DFT results

At the PBE+D3(BJ) level, cubic GaP (+4.5% shear strain between [110] and [001]) shows a me* of 0.19 m_e. In the lab, unstrained GaP (zincblende, F-43m) shows an electron mass of 0.35 m_e.
According to GLLB-SC, rhombohedral Li8PbO6 (lithium lead oxide) (R-3) (+2.25% shear strain between [1-100] and [0001]) has a me* of 0.84 m_e.